Within ωB97M-V//ωB97X-D3(BJ), the gas-phase ion-pair formation e⁻ + SeH(hmds) → SeH⁻ + hmds⁺ (rearranged) + e⁻ (hmds: bis(trimethylsilyl)amido) (remark: not checked against measurements) is found to have a thermochemical threshold at 0 K of 6.01 eV.
Within r²SCAN, an O atom (bonded to 1 In, 1 Ga and 1 Zn; 2.81 Å from the defect) at interstitial H (charge +1; as a hydroxyl; nearest metals Zn at 2.2 Å, Zn at 2.4 Å, In at 2.6 Å, Zn at 2.6 Å and Ga at 2.9 Å) in amorphous In-Ga-Zn-O (In:Ga:Zn = 1:3:2) (remark: such values missed their lab check; a learned potential made the glass) is found to have a C_Q(¹⁷O) of 4.95 MHz and an EFG asymmetry parameter η of 0.12.
Within HSE06 on r2SCAN geometries, an O atom (bonded to 3 In and 1 Ga; 3.07 Å from the defect) at an O vacancy (charge 0; the missing O was bonded to 1 In, 1 Ga and 1 Zn; nearest metals In at 1.8 Å, Ga at 2.5 Å, Zn at 2.6 Å, Zn at 2.7 Å and In at 3.3 Å) in amorphous In-Ga-Zn oxide (In:Ga:Zn = 3:2:1) (remark: such values missed their lab check; a learned potential made the glass; it may ionize in a larger cell) is found to have a C_Q(¹⁷O) of 2.69 MHz.
The reaction O-H* + GeCl4 + NMe3 → O-GeCl3* + NMe3·HCl (first ligand exchange) on α-cristobalite SiO2(101) with 4.9 single silanols per nm² (1.63 nm² cell) was studied in r2SCAN+rVV10 (remark: this method missed its lab check on barriers), where its forward barrier from the adsorbed state equals 0.60 eV, its energy of the activated complex with the isolated reactants taken as zero equals -0.82 eV, its reverse activation barrier from an intermediate equals 1.05 eV and its overall activation energy (maximum energy increase from any state to any later state, including desorption) equals 1.30 eV.
crystalline Si3Ge (P-4m2) with 7.5×10²⁰ cm⁻³ of Mg impurities at 6.25% Ge-site occupancy (long-range-ordered alloy, regularly spaced neutral dopants, constrained to the pristine r2SCAN cell, no SO coupling) was studied in HSE06 on r2SCAN geometries (remark: not checked against measurements; its carriers are neither clearly free nor bound; the valence band edge is ill-defined), where its theoretical mean energy of the second-lowest minority-spin in-gap impurity band relative to the VBM equals 0.41 eV, its theoretical energy of the bottom of the second-lowest minority-spin in-gap impurity band above the valence-band maximum equals 0.23 eV, its theoretical E_top − E_VBM of the second-lowest minority-spin impurity band in the gap equals 0.52 eV, its occupation of the second-lowest minority-spin in-gap impurity band equals 2 %, its Mg-projected weight of the second-lowest minority-spin IB in the gap equals 5 % and its contribution of the neighbors of Mg to the second-lowest minority-spin impurity band in the gap equals 31 %.
An O atom (bonded to 4 In; 3.50 Å from the defect) at an O vacancy with one H 3.8 Å away (charge -1; as H on metal; the missing O was bonded to 3 In; the metals nearest to the vacant site are In at 1.8 Å, In at 1.9 Å, In at 2.2 Å, In at 3.5 Å and In at 3.5 Å) in amorphous In2O3 was studied in HSE06 on r2SCAN geometries (remark: such values missed their lab check; a learned potential made the glass; it may ionize in a larger cell; metals trap two of the electrons, and in HSE06 such forms are almost never as stable as charge +1), where its C_Q(¹⁷O) equals -2.02 MHz.
Within PBEsol ΔSCF on r2SCAN+rVV10 geometries, a C atom (bonded to 3 H and N; one of 4 alike) of intact adsorbed Mo(NtBu)2(NMe2)2 on Ru(0001)-(2×2) with 0.25 ML of O in hcp sites (surface concentration Γ = 0.57 nm⁻²) (remark: not checked against measurements) is found to have a core-level C 1s binding-energy shift (relative to C bonded to 3 H and N in gaseous Mo(NtBu)2(NMe2)2, after adding the adsorbate-free surface's work function) of -0.72 eV.
Within DD-RSH-CAM, Ba on Al's site in zinc-blende AlP (F-43m) (remark: not converged with the cell's size; a charge may not be stable; this method missed its lab check) is found to have a charge-state transition level (3+/1+) referenced to the VBM of 0.12 eV and a charge-state transition level (3+/1+) under the CBM of 2.37 eV.
The recoil ejection of AlF from the surface of clean Al(111) surface after addition of 3.6 F/nm² (AlF kicked collectively along the outward normal, 3 Al–Al + 2 Al–F bonds to the surface, Al depth 1.57 Å below the top atom, cell area 0.83 nm², 0 K) was studied in r2SCAN+rVV10 on r2SCAN geometries (remark: the same calculation in r2SCAN missed its lab check on differences between elements' cohesive energies), where its frozen-geometry removal energy E_rem of neutral AlF equals 3.97 eV.
B adsorbed on Ni/Si-terminated NiSi(010) (cell axes with b < a < c, 1.7 B/nm², most stable site) was studied in RPBE on rescaled rev-vdW-DF2 geometries (remark: the same calculation in rev-vdW-DF2 missed its lab check on pure metals), where its adsorption energy for BH3(g) + * → B* + 3/2 H2(g) (negative if exothermic) equals -0.24 eV.
A Ga atom (bonded to 5 O; 3.39 Å from the defect) at an O vacancy holding one H (charge -1; as H on metal; the missing O was bonded to 1 In and 3 Ga; nearest metals Ga at 1.4 Å, Ga at 2.0 Å, Ga at 2.3 Å, In at 3.1 Å and Ga at 3.3 Å) in a-InGaO (In:Ga = 1:2) was studied in r²SCAN (remark: not checked against measurements; a learned potential made the glass; metals trap two of the electrons, and in HSE06 such forms are almost never as stable as charge +1; without the cell's charged background, about 0.2 eV higher per unit of positive charge; with the core hole its sign may differ), where its initial-state Ga 1s binding energy relative to the average for gallium in the defect-free film equals -0.57 eV and its initial-state chemical shift of the Ga 1s XPS binding energy from the same atom's defect-free value equals -0.37 eV.
cyclo[CH2CH2CH2CHCH2CH2CHCH] on Al/Cu-terminated (101)-oriented theta-CuAl2 was studied in rev-vdW-DF2, where its minimum adsorbate–surface C–Al distance equals 2.03 Å and its r_max(C–C), adsorbate-internal bonds equals 1.55 Å.